Calculated properties

r2SCAN meta-GGA gives MgPd2Au5 in Pbam a volume-normalised absorption cross-section of a small spherical particle in water over 400–700 nm of 22 μm²/μm³ and a volume-normalised absorption cross-section of a small spherical particle in water over 700–1350 nm of 4.0 μm²/μm³. r²SCAN+U+rVV10 predicts that TlMn2In2Cl7 in C2/m, no. 12 has an average Bader volume of Tl of 30.4 Å^3, an average Bader volume of Mn of 10.8 Å^3, an average Bader volume of In of 32.6 Å^3 and an average Bader volume of Cl of 28.7 Å^3. r²SCAN+U gives CuCrF5 in C2/m, no. 12 an enthalpy of formation of -2.50 eV atom⁻¹. r²SCAN+rVV10 predicts that CsRbAsH in Cm, no. 8 has an energy above the convex hull of 39 meV atom⁻¹, an atomization energy per atom of 2.19 eV atom⁻¹ and a density ρ of 3.96 g/cm³.